When H interstitial near the amorphous HfO2/amorphous In3GaZn2O8 interface (0.8 Å into the amorphous In3GaZn2O8 from interface 2, bonded to 1 O at charge +1, bonded to 1 In at charge -1) is calculated with HSE06 (remark: one site in one model; one charge is only metastable; this method missed its lab check), the Fermi level above the amorphous In3GaZn2O8 VBM at which charge states +1 and -1 have equal formation energy is 3.57 eV, the (+1/-1) charge transition level below the CBM of amorphous In3GaZn2O8 is -1.31 eV, the Fermi level above the amorphous HfO2 VBM at which charge states +1 and -1 have equal formation energy is 3.56 eV and the (+1/-1) charge transition level below the CBM of amorphous HfO2 is 1.99 eV.

When V_O near the a-Al2O3/a-In3GaZn2O8 interface (2.6 Å into the amorphous In3GaZn2O8 from interface 1, at a site bonded to 3 In + 1 Zn) is calculated with HISS (remark: one site in one model; a metastable level in HSE06; the glass itself may hold the carrier; the defect moves or rebonds away from this site; not converged with the cell's size; a lower structure may be missing; the same calculation in HSE06 missed its lab check), the Fermi level above the amorphous In3GaZn2O8 VBM at which charge states +2 and +1 have equal formation energy is 2.74 eV.